Crystal & Symmetry & Functional & Energy of mixing from InAl4Sb5 and InAl4P5 in the Cm structure [meV/atom] \\
\hline
ordered In$_{0.2}$Al$_{0.8}$Sb$_{0.4}$P$_{0.6}$ & Cm, monoclinic & PBEsol+D3(BJ) & 41.15 \\